DFT results

| Crystal | Space group | System | Method | Remark | Result |
|---|---|---|---|---|---|
| magnesium orthotitanate (Mg$_{2}$TiO$_{4}$) | No. 62 | - | r²SCAN | - | ε$_{∞}$ (r2SCAN) 3.38 |
| MoO(PO4) | P4/n | (001) surface, on: cation | r²SCAN+U | - | adsorption energy E$_{ads}$ of H$_{2}$O on a surface metal or metalloid cation -0.83 eV; adsorption energy E$_{ads}$ of NH$_{3}$ on a surface metal or metalloid cation -1.00 eV; H$_{2}$O adsorption energy minus NH$_{3}$ adsorption energy on a metal/metalloid cation 0.18 eV |
| Ti$_{9}$Nb$_{9}$Zn$_{17}$Ga$_{37}$ | No. 65 | NM calculation | r²SCAN | - | formation energy per atom -0.33 eV per atom |
| ScHf$_{3}$N$_{4}$ | No. 65 | - | r²SCAN | - | atomic volume 11.5 Å³ per atom |
| K$_{2}$AgNbS$_{4}$ | No. 70 | - | r²SCAN+rVV10, without spin-orbit coupling, averaged at 300 K, over all directions | - | avg. m$_{h}$* 1.55 m_e |
| CdSiN2 | Pna21 | (210) surface | r²SCAN+rVV10 | may be polar | γ$_{surf}$ 2.12 J m⁻² |
| YNiB4 | Pbam | - | r²SCAN | - | atomic volume 9.6 Å³ per atom |
| NiPtP$_{4}$ | No. 14 | (001) slab, slab: large | the study of adsorption in HSE06 (starting from r²SCAN+rVV10's structures) | - | adsorption energy E$_{ads}$ of CO calculated with the HSE06 hybrid functional -0.49 eV |
| RhPd$_{2}$Au$_{3}$Be$_{4}$ | No. 38 | - | SCAN | - | formation energy per atom -0.50 eV per atom |
| SrTh$_{5}$Sb$_{3}$ | No. 139 | - | r²SCAN+rVV10 | - | net magnetization 0.00 μB/atom |
| marcasite LiO2 | Pnnm | - | r²SCANh | - | net magnetization 0.00 μB/atom |
| ordered SrTe$_{0.5}$Se$_{2.5}$ | No. 35 | - | r²SCAN | - | calculated density 5.33 g cm⁻³; energy above the convex hull of competing phases 76 meV/atom; cohesive energy 3.44 eV per atom |